DFT results

crystal & symmetry & case & method & result \\
\hline
Ta2Zr3Ge3 & P6_3/mcm, hexagonal & - & DFT-r2SCAN & density of states within about 0.4 eV of the Fermi level 0.541 states/eV per atom \\
RhLaPF & P4/nmm, tetragonal & (100) face, 7.8 Å slab & DFT-r2SCAN & mean distance to the nearest neighbour 2.373 Å; distance between the film's outermost nuclei 6.569 Å; shortest distance between two atoms 2.216 Å \\
TaMoN & R3m & - & MACE-MPA-0 (machine-learned potential) & lowest optical phonon at the zone centre (negative if imaginary) 96.76 cm⁻¹ \\
Sn2ZnLu & - & (100)-oriented slab, t ≈ 8 Å, outermost Lu atoms replaced with Y & DFT-PBEsol & density of states within about 0.2 eV of the Fermi level 0.600 states/eV per atom \\